Calculated properties

At the r²SCAN level, a (2 1 1)-oriented Rh2O3(II)-type aluminum(III) oxide surface shows a surface energy σ of 1.8 J m⁻². In experiments on Al2O3 (phase not stated), the mean surface energy is 0.905 J/m² (polycrystal).

According to r²SCAN, a (1 1 -1)-oriented InPt2Cs surface (space group No. 15) (remark: perhaps lowered by a distortion) has a surface energy σ of 0.2 J m⁻².

According to r²SCAN+U+rVV10, the (001) surface of FeBrCl2 (space group C2/c) has a surface energy σ of 0.2 J m⁻².

According to r²SCAN, a (0 1 -1)-oriented Li3WO5H surface (space group No. 1) has a surface energy σ of 0.5 J m⁻².

At the r²SCAN+rVV10 level, a (2 1 0)-oriented SnNbMn2 surface (space group No. 225) shows a surface energy σ of 1.8 J m⁻².

According to r²SCAN, a (1 1 2)-oriented Fe5Si3 surface (space group No. 140) has a surface energy σ of 1.8 J m⁻².

According to r²SCAN, the (001) surface of TiNbMn4SnSb (space group P4/mmm) has a surface energy σ of 1.1 J m⁻².

According to r²SCAN, the (110) surface of Co3NiAlSi3 (space group P1) (no spin) has a surface energy σ of 2.2 J m⁻².